Computed values

Within r²SCAN, triclinic Ba3Ga3N5 [P-1] is found to have an incompressibility of 93 GPa.
Within r²SCAN, FePt6Au [P4/mmm] is found to have a heat of formation of -0.1 eV atom⁻¹.
monoclinic LaTiNbO6 [C2] was studied in r²SCAN, where its elastic stiffness C44 equals 71.9 GPa, its elastic stiffness C55 equals 72.5 GPa, its elastic stiffness C66 equals 36.5 GPa, its elastic stiffness C15 equals -32.3 GPa, its elastic stiffness C25 equals -21.1 GPa and its elastic stiffness C35 equals -46.3 GPa.
Within HSE, monoclinic NaUBr6 [C2] is found to have a calculated E_gap of 2.8 eV.
triclinic Ba2YGaS5 [P-1] was studied in r2SCAN+rVV10, where its rate of change of the band gap with pressure equals -70.7 meV/GPa, its calculated ∂Eg/∂(ln V) equals 3.01 eV, its calculated direct band gap deformation potential ∂Eg,dir/∂ln V equals 2.88 eV and its K equals 42.6 GPa.
Within r²SCAN, cubic AgZn4Sn [F-43m] is found to have a calculated band gap with SOC of 0.00 eV.
hexagonal RbNa6Hg4 [P-6m2] was studied in r²SCAN, where its unscreened intraband plasma energy equals 2.41 eV, its lowest of the three principal unscreened plasma energies equals 2.13 eV, its lowest plasmon energy ħω_pl equals 3.61 eV, its energy width of the transparent range above the plasmon equals 0.23 eV, its LSPR quality factor −ε′/ε″ (λ = 633 nm) equals 1.7 and its solar absorptance αs (opaque) equals 27 %.
Within r²SCAN, hexagonal Sc3Pd2Ga3 [P-62m] is found to have an unscreened intraband plasma energy of 4.15 eV, a lowest of the three principal unscreened plasma energies of 3.06 eV, a lowest plasmon energy ħω_pl of 13.29 eV, a LSPR quality factor −ε′/ε″ (λ = 633 nm) of 0.32, a solar absorptance αs (opaque) of 37 % and a T_lum (film thickness 10 nm) of 27 %.
Within r²SCAN, tetragonal Y5Al2Sb [I4/mcm] is found to have an elastic stiffness C11 of 115 GPa, an elastic stiffness C12 of 24.2 GPa, an elastic stiffness C13 of 52.4 GPa, an elastic stiffness C33 of 55.9 GPa, an elastic stiffness C44 of 42.7 GPa and an elastic stiffness C66 of 31.1 GPa.
Within r²SCAN, orthorhombic Sr2MnCrN4 [Pmmn] is found to have a volume of 15 Å^3/atom.
hexagonal KGeAs [P63mc] was studied in r2SCAN+rVV10 shifted to the HSE06 gap, where its calculated absorption edge offset above Eg equals 0.30 eV, its direct absorption edge (α = 10 μm⁻¹) equals 2.28 eV, its direct absorption coefficient at 589 nm equals 7.8 per μm and its ideal solar cell efficiency η (thickness L = 0.5 μm, direct absorption) equals 22.9 %.
Within r2SCAN+U+rVV10, triclinic RbPbTiCl6 [P1] is found to have an electron DOS effective mass of 9.8 mₑ, a conduction band effective density of states Nc at 300 K of 7.7e+20 per cm³, an energy separation to the next conduction band of the same spin of 0.00 eV, an energy distance to the bottom of the conduction band of opposite spin of 0.54 eV, a hole effective mass of 8.4 mₑ and a hole density-of-states effective mass of 7.1 mₑ.
monoclinic K3Na2InO4 [P21/c] was studied in r²SCAN, where its mean atoms-in-molecules (AIM) basin volume for K equals 20.3 Å³, its mean atoms-in-molecules (AIM) basin volume for Na equals 9.1 Å³, its mean atoms-in-molecules (AIM) basin volume for In equals 15.6 Å³ and its mean atoms-in-molecules (AIM) basin volume for O equals 20.5 Å³.
Within r²SCAN, rhombohedral V3Mo3Si2 [R32] is found to have an incompressibility of 240 GPa.
monoclinic Ca2Al3Si3O13 [P21/m] was studied in HSE, where its largest magnitude of the magnetisation integrated over one O-centred atomic sphere equals 0.70 μB.
Within r2SCAN+rVV10, monoclinic La3OsCl3 [P21/m] is found to have an orbital-resolved DOS at EF for La 5d (eV⁻¹ per La atom) of 0.19, an orbital-resolved DOS at EF for La 4f (eV⁻¹ per La atom) of 0.016, an orbital-resolved DOS at EF for Os 5d (eV⁻¹ per Os atom) of 0.031 and an orbital-resolved DOS at EF for Cl 3p (eV⁻¹ per Cl atom) of 0.007.